Formula; Space group; System; Theory; Remark; Result
polar orthorhombic (Pca21) Hf₀.₅Zr₀.₅O₂ with Ho on 12.5% of the cation sites and compensating vacancies on 3.12% of the O sites; -; zero stress, one Hf₁₄Zr₁₄Ho₄O₆₂ special quasirandom structure (SQS); r2SCAN+rVV10; not checked against measurements; "Hill average of the bulk modulus, KH 211 GPa; G_VRH 91 GPa"
a-InZnO (In:Zn = 1:2); -; "O atom (bonded to 4 Zn; 3.14 Å from the defect) at an O vacancy holding two H (charge +2; as one H on metal and a hydroxyl; the missing O was bonded to 1 In and 3 Zn; nearest metals Zn at 1.7 Å, In at 1.9 Å, Zn at 2.2 Å, Zn at 2.7 Å and In at 3.3 Å)"; r²SCAN; "such values missed their lab check; a learned potential made the glass; the sign means little, as η is near 1"; "nuclear quadrupole coupling constant C_Q of ¹⁷O 2.43 MHz; η (EFG) 0.91"
(001) SnF₄ surface; -; reaction Sn* + 4 F* + 4 CH3OH(g) → Sn vacancy + Sn(OCH3)4(g) + 4 HF(g) at a top Sn atom (originally bonded to 6 F), lateral cell area of 1.65 nm²; r2SCAN+rVV10; this method missed its lab check on which materials etch; overall reaction energy, normalized per atom removed 5.82 eV
CdSe; #186; substitutional P solute on the Se site at the (0001) deformation fault (I2), q = -1; r2SCAN (VASP); -; "Bader charge of P at the site nearest the fault plane -0.8 e; minimum P–Cd separation for the site nearest the fault plane 2.482 Å; off-site shift Δr(P) at the site closest to the fault 0.01 Å; Q_Bader(P), far from the fault -0.8 e; smallest phosphorus–cadmium separation well away from the fault 2.482 Å; P off-site displacement (far from the fault plane) 0.01 Å"